Calculated properties

compound; space group; method; result
monoclinic CaFeTaO5; C2/c; HSE; "sizes of the largest moments within atomic spheres (Fe) 3.79 μB; sizes of the largest moments within atomic spheres (O) 0.15 μB"
triclinic KCr2SnO8; P1; r2SCAN+U; "mean Bader charge (K) 0.90 e; mean Bader charge (Cr) 2.18 e; mean Bader charge (Sn) 2.64 e; mean Bader charge (O) -0.99 e"
monoclinic Bi2NiRhO6; P21/c; r2SCAN+U; states at the Fermi level 0.24 per eV per atom
orthorhombic Mg14FeVO16; Pmmm; HSE; "sizes of the largest moments within atomic spheres (Fe) 3.41 μB; sizes of the largest moments within atomic spheres (V) 2.19 μB"
rhombohedral ZnGaSn2; R3m; r²SCAN; formation energy 0.15 eV per atom
Ti8PtAg3; P4/mmm; r²SCAN; "width of hyperbolic range 0.00 eV; mean interband ε2 from 800 to 2500 nm 34"
rhombohedral RbKV2Cl8; R-3; HSE; sizes of the largest moments within atomic spheres (V) 1.66 μB
orthorhombic HfTaMn; Imma; r²SCAN; "plasma frequency 3.55 eV; rms Fermi velocity 3.26 ×10⁵ m/s; resistivity times mean free path 13.9 ×10⁻¹⁶ Ω m²; lowest plasma frequency 3.01 eV; highest plasma frequency 4.19 eV; resistivity times mean free path along best axis 10.5 ×10⁻¹⁶ Ω m²"